DFT results

Calculations on the nitrogen-on-oxygen substitutional defect in InGaZnO₄ (amorphous, 3 K/ps cooling) (site: O, original coordination: 2 Ga (1.84, 1.86 Å) + 1 In (2.20 Å), Fermi level: CBM, reference states: ½N₂ and ½O₂) with HSE06 (remark: a learned potential made the glass; not checked against measurements, and a related check on crystals missed; one site in one model) yield a formation energy of the defect in the -1 charge state of 3.41 eV.

Calculations on F on O's site in amorphous In-Zn oxide (In:Zn = 1:5) (at an O site originally bonded to Zn at 1.96 Å, Zn at 1.99 Å, Zn at 2.01 Å, Zn at 2.09 Å, Fermi level at the conduction band minimum, against ½F2 and ½O2) with HSE06 (relaxed in HSE06) (remark: a learned potential made the glass; not checked against measurements; one site in one model) yield a formation energy of the defect in the +1 charge state of -1.06 eV.

With r2SCAN, we obtain for interstitial H near the interface of SiO2 on the polar faces of 4H-SiC (model 3) (5.0 Å into the 4H-SiC from interface 1, the Si face, (0001), of 4H-SiC against SiO2, bonded to 1 C + 1 Si at charge +1, bonded to 4 Si at charge -1, Fermi level at the VBM of 4H-SiC, against H2 molecules) (remark: one site in one model; its depth differs with its charge; not checked against measurements) a formation energy, charge state -1 of 3.78 eV.

With RPBE//rev-vdW-DF2, we obtain for CH adsorbed on Si-terminated C49-TiSi2(021) (axes a < c < b) (remark: the same calculation in rev-vdW-DF2 missed its lab check) a formation energy with CH₄(g) and H₂(g) as reference states of 1.05 eV.